Crystal; Symmetry; Case; Functional; Density of states within about 0.2 eV of the Fermi level [states/eV per atom]; Energy relative to the unstrained cell [meV/atom]; Mean in-plane stress, positive in tension [GPa]
InGa3N3Sb; P3m1; -2% biaxial strain in the (0001) plane; rev-vdW-DF2; 0.136; 12.31; -6.296